Simulation summary

Crystal  Symmetry  Method  Calculated band gap [eV]
TlAsF6  R-3, rhombohedral  HSE06  6.00
Zr3PtC  Cmcm, orthorhombic  HSE06  0.00
PbAl2O4  Ama2, orthorhombic  DD-r2SCANH with spin-orbit coupling  6.29
Os3Ge7  Im-3m, cubic  r2SCAN  0.00